Simulation summary

bare TiN(100), reaction MoO2Cl2 → MoO2Cl2* (between the inhibitors) at a full inhibitor layer of pivalic acid (bound by tBuCOOH → C5H9O2* + ½ H2; 3.9 per nm²), less one molecule per cell,, 1.78 nm² cell by rev-vdW-DF2//r2SCAN+rVV10 (remark: not checked against measurements; the top may be a constrained point on the way into the layer) -> transition-state level, with the zero of energy at the separated reactants -0.04 eV
borophosphosilicate glass (Si28B6P4O75, B:P:Si = 3:2:14), reaction B-O + HCl → B-Cl + H-O of one molecule with one B-O bond, at a representative 1.35 Å B–O bond, attacked B coordinated by 3 O, leaving O by 1 B and 1 Si, B–O–Si angle 142° by rev-vdW-DF2 on r2SCAN+rVV10 geometries (remark: barely checked against measurements; the glass is a bond-switching model; probably about 0.2 eV too low, to judge by coupled cluster on molecules; the highest of 2 saddles) -> E_TS (vs. free gas + empty glass) 1.42 eV, barrier to reaction from the molecule's energetically most favourable state beside the bond 1.53 eV
bare Co(0001), reaction [C2H5O]* + HfCl4 → Cl* + [C2H5O]HfCl3 at a full inhibitor layer of ethanol (bound by EtOH → C2H5O* + ½ H2; 5.4 per nm²), 1.47 nm² cell by optB88-vdW//r2SCAN+rVV10 (remark: not checked against measurements; a lower path may exist; the top may be a constrained point on the way into the layer) -> transition-state level, with the zero of energy at the separated reactants 0.35 eV
organosilicate glass (SiCOH) with one methyl group to each Si (modelled as Si22C22O33H66), reaction Si-CH3 + HF → Si-F + CH4 of one molecule with one Si-CH3 bond, at one 1.84 Å bond picked as typical, with the attacked Si bonded to 3 O and 1 C, and the leaving C to 3 H and 1 Si at angles of 110°, 111° and 112° to the bond by rev-vdW-DF2 on r2SCAN+rVV10 geometries (remark: barely checked against measurements; the glass is a bond-switching model; probably about 0.2 eV too low, to judge by coupled cluster on molecules) -> E_TS (vs. free gas + empty glass) 1.45 eV, barrier to reaction from the molecule's energetically most favourable state beside the bond 1.91 eV
amorphous HfO2 with 6.7 OH/nm², reaction [C4H9S]* + Hf(MeCp)2Me(OMe) → Me* + [C4H9S]Hf(MeCp)2(OMe) (Hf(MeCp)2Me(OMe) = methoxo(methyl)bis(methylcyclopentadienyl)hafnium) at a full inhibitor layer of butanethiol (bound by BuSH + OH* → C4H9S* + H2O; 3.3 per nm²), surface cell area 1.19 nm² by rev-vdW-DF2//r2SCAN+rVV10 (remark: not checked against measurements; one patch of a glass that a learned potential made) -> transition-state level, with the zero of energy at the separated reactants 0.80 eV, E_TS − E_IS, with the adsorbed state as initial state (IS) 1.72 eV, reaction energy to the adsorbed products, relative to the separated reactants 0.42 eV, ΔE_rxn (separated reactants → separated products) 0.67 eV
clean Ru(0001), reaction [C4H9S]* + Hf(OiPr)4 → OiPr* + [C4H9S]Hf(OiPr)3 (Hf(OiPr)4 = tetraisopropoxohafnium) at a full inhibitor layer of butanethiol (bound by BuSH → C4H9S* + ½ H2; 5.7 per nm²), surface cell area 1.57 nm² by r2SCAN+rVV10 (remark: not checked against measurements; a structure isn't fully relaxed; a surface atom is drawn up, over an unknown barrier; an inhibitor lifts off the surface, over an unknown barrier; from a constrained structure, not a true saddle) -> transition-state level, with the zero of energy at the separated reactants 6.21 eV, E_TS − E_IS, with the adsorbed state as initial state (IS) 7.06 eV
amorphous Ta2O5 with 4.7 OH/nm², reaction O-[C3H9Si]* + MoO2Cl2 → O-MoOCl2(O[C3H9Si])* at a full inhibitor layer of (dimethylamino)trimethylsilane (bound by SiMe3(NMe2) + H* → SiC3H9* + C2H7N; 3.9 per nm²), less one molecule per cell,, surface cell area 1.27 nm² by rev-vdW-DF2//r2SCAN+rVV10 (remark: not checked against measurements; one patch of a glass that a learned potential made; the slab has a lower form) -> transition-state level, with the zero of energy at the separated reactants 1.30 eV, E_TS − E_IS, with the adsorbed state as initial state (IS) 1.90 eV, reaction energy to the adsorbed products, relative to the separated reactants -0.25 eV
amorphous Al2O3 with 7.2 OH/nm², reaction O-[C3H9Si]* + Mo(MeCp)(CO)2(NO) → O-Mo(CO)2(NO)* + [C3H9Si]MeCp (Mo(MeCp)(CO)2(NO) = dicarbonyl(methylcyclopentadienyl)(nitrosyl)molybdenum) at a full inhibitor layer of (dimethylamino)trimethylsilane (bound by SiMe3(NMe2) + H* → SiC3H9* + C2H7N; 2.7 per nm²), surface cell area 1.11 nm² by rev-vdW-DF2//r2SCAN+rVV10 (remark: not checked against measurements; one patch of a glass that a learned potential made; the slab has a lower form) -> transition-state level, with the zero of energy at the separated reactants 2.71 eV, E_TS − E_IS, with the adsorbed state as initial state (IS) 3.36 eV, reaction energy to the adsorbed products, relative to the separated reactants 1.61 eV, ΔE_rxn (separated reactants → separated products) 2.35 eV
amorphous SiO2 with 4.1 OH/nm², reaction O-[C3H9Si]* + Ru(acac)2(CO)2 → O-Ru(acac)(CO)2* + [C3H9Si]acac (Ru(acac)2(CO)2 = bis(acetylacetonato)dicarbonylruthenium) at a full inhibitor layer of (dimethylamino)trimethylsilane (bound by SiMe3(NMe2) + H* → SiC3H9* + C2H7N; 2.8 per nm²), less one molecule per cell,, surface cell area 1.45 nm² by HSE06-D3(BJ)//r2SCAN+rVV10 (remark: not checked against measurements; a higher saddle may lie on the way; one patch of a glass that a learned potential made; the slab has a lower form) -> transition-state level, with the zero of energy at the separated reactants 2.45 eV
4H-SiC(000-1) that is otherwise covered with H, reaction C2H4(g) → C2H4* (addition to dangling bonds; one C atom bonds to each site) at two neighbouring top atoms (bare C and bare C), 0.98 nm² supercell by HSE06-D3(BJ)//r2SCAN+rVV10 (remark: r2SCAN+rVV10 missed its lab check on barriers; a spin crossing wasn't calculated; its electronic state is in doubt) -> ΔE‡ measured from the infinitely separated reactants -0.26 eV, reverse activation energy 3.64 eV
clean W(110), reaction HfCp(NMe2)3 → Hf(C5H5)(NMe2)2* + NMe2* (HfCp(NMe2)3 = (cyclopentadienyl)tris(dimethylamido)hafnium) at a full inhibitor layer of (dimethylamino)trimethylsilane (bound by SiMe3(NMe2) → SiC5H14N* + ½ H2; 2.0 per nm²), surface cell area 1.48 nm² by optB88-vdW//r2SCAN+rVV10 (remark: not checked against measurements; from a constrained structure, not a true saddle; the inhibitors move aside, over an unknown barrier) -> transition-state level, with the zero of energy at the separated reactants 2.01 eV, E_TS − E_IS, with the adsorbed state as initial state (IS) 2.92 eV, shift of the transition-state energy by the inhibitor, inhibited less uninhibited surface, each at its best site 4.24 eV
clean Mo(110), reaction Mo(CO)6 → Mo(CO)5* + CO* at a full inhibitor layer of 1,2,4-triazole (bound by triazole → C2H3N3*; 2.6 per nm²), surface cell area 1.54 nm² by rev-vdW-DF2//r2SCAN+rVV10 (remark: not checked against measurements; the inhibitors move aside, over an unknown barrier; the top may be a constrained point on the way into the layer) -> transition-state level, with the zero of energy at the separated reactants -0.22 eV, shift of the transition-state energy by the inhibitor, inhibited less uninhibited surface, each at its best site 4.40 eV